Calculated properties

r2SCAN+U gives CrSi$_2$O$_5$(OH) in C2, No. 5 a formation energy of -2.63 eV per atom.
DFT (r2SCAN) predicts that the Gd-Cu-In compound GdCu$_4$In in F-43m, No. 216 has a formation energy of -0.28 eV per atom.
r2SCAN+U gives orthorhombic LiCoAsO4 (lithium cobalt arsenate) in Imma a formation energy of -1.70 eV per atom.
DFT-PBE predicts that magnesium dichromate (MgCr$_2$O$_7$) in Ama2, No. 40 has a formation energy of -1.93 eV per atom.
DFT-PBE predicts that Si$_4$B$_2$O$_{11}$ in P-4m2, No. 115 has a formation energy of -2.63 eV per atom.
r2SCAN+rVV10 predicts that Cs3Fe2Br9 in P63/mmc has a formation energy of -1.36 eV per atom.
hybrid DFT (HSE06) gives BeSiO$_3$ in I-42d, No. 122 a formation energy of -2.80 eV per atom.
DFT (r2SCAN) gives vacancy-ordered double perovskite Cs2SnCl6 in Fm-3m a formation energy of -1.80 eV per atom.
r2SCAN+rVV10 gives copper(II) hexafluorozirconate (CuZrF$_6$) in P-1, No. 2 a formation energy of -3.19 eV per atom.
DFT (r2SCAN) predicts that KMoF3 in I4/mcm has a formation energy of -2.24 eV per atom.
r2SCAN+rVV10 predicts that rubidium silver iron chloride (Rb$_2$AgFeCl$_6$) in R-3m, No. 166 has a formation energy of -1.57 eV per atom.
hybrid DFT (HSE06) gives Li2ZnB2O5 in Pna21 a formation energy of -2.24 eV per atom.
r2SCAN+rVV10 predicts that spinel MnSc$_2$Se$_4$ has a formation energy of -1.67 eV per atom.
DFT (r2SCAN) predicts that Cs2AuSn2 in I-4 has a formation energy of -0.34 eV per atom.
r2SCAN+U predicts that potassium vanadium oxide (K$_2$V$_4$O$_9$) in I-4, No. 82 has a formation energy of -2.43 eV per atom.
DFT-PBE predicts that rock-salt lanthanum monoselenide has a formation energy of -1.99 eV per atom. Measurements on LaSe (Fm-3m) find a formation enthalpy of -405 kJ/mol (cubic, 298 K).